Computed values

amorphous indium gallium oxide with an atomic In:Ga ratio of 1:5, O atom (neighbours Ga at 1.89 Å (which has 4 O), Ga at 1.89 Å (4 O), Ga at 1.91 Å (5 O)), no defects, quench #1, broadening = 1 eV, energy calibrated to expt. ZnO peak; r²SCAN with a full core hole (remark: such values missed their lab check; a learned potential made the glass); onset energy of the oxygen K-edge NEXAFS spectrum at the 0.25 Mb level: 533.02 eV; O K-edge XAS intensity-weighted average energy (IWAE, 528–548 eV): 538.90 eV; location of the 1st of 4 maxima in the O K-edge absorption cross-section: 534.5 eV; photon energy of O K-edge absorption peak 2 of 4: 536.7 eV; photon energy at the 3rd of 4 O K-edge absorption maxima: 538.8 eV; position of the 4th of 4 absorption peaks at the O K edge: 544.9 eV
amorphous In-Zn oxide (In:Zn = 5:1), O atom (neighbours In at 2.10 Å (which has 5 O), In at 2.14 Å (5 O), In at 2.19 Å (5 O); 3.18 Å from the defect) at an O vacancy (charge +2; the missing O was bonded to 3 In; nearest metals In at 2.3 Å, In at 2.5 Å, In at 3.2 Å, In at 3.6 Å and In at 3.7 Å), 1 eV broadening, energy scale calibrated to ZnO's measured peak; LAK with a full core hole on r²SCAN geometries (remark: such values missed their lab check; a learned potential made the glass; includes a lasting rearrangement of the glass); onset energy of the oxygen K-edge NEXAFS spectrum at the 0.25 Mb level: 530.72 eV; O K-edge XAS intensity-weighted average energy (IWAE, 528–548 eV): 538.06 eV; location of the 1st of 7 maxima in the O K-edge absorption cross-section: 531.8 eV; photon energy of O K-edge absorption peak 2 of 7: 533.6 eV; photon energy at the 3rd of 7 O K-edge absorption maxima: 535.1 eV; position of the 4th of 7 absorption peaks at the O K edge: 537.0 eV
amorphous indium zinc oxide with an atomic In:Zn ratio of 1:1, O atom (neighbours In at 2.08 Å (which has 6 O), In at 2.15 Å (6 O), In at 2.17 Å (6 O), In at 2.59 Å (6 O)), no defects, quench #5, broadening = 1 eV, energy calibrated to expt. ZnO peak; r²SCAN with half a core hole (remark: such values missed their lab check; a learned potential made the glass); onset energy of the oxygen K-edge NEXAFS spectrum at the 0.25 Mb level: 530.98 eV; O K-edge XAS intensity-weighted average energy (IWAE, 528–548 eV): 538.34 eV; location of the 1st of 4 maxima in the O K-edge absorption cross-section: 532.9 eV; photon energy of O K-edge absorption peak 2 of 4: 537.9 eV; photon energy at the 3rd of 4 O K-edge absorption maxima: 543.6 eV; position of the 4th of 4 absorption peaks at the O K edge: 546.2 eV
low-density a-InGaZnO₄ (ρ = 5.53 g/cm³), mean spectrum of 8 random O atoms, no defects, quench #5, broadening = 1 eV, energy calibrated to expt. ZnO peak; r²SCAN with half a core hole (remark: such values missed their lab check; a learned potential made the glass); onset energy of the oxygen K-edge NEXAFS spectrum at the 0.25 Mb level: 532.13 eV; O K-edge XAS intensity-weighted average energy (IWAE, 528–548 eV): 538.98 eV; location of the 1st of 2 maxima in the O K-edge absorption cross-section: 534.8 eV; photon energy of O K-edge absorption peak 2 of 2: 536.8 eV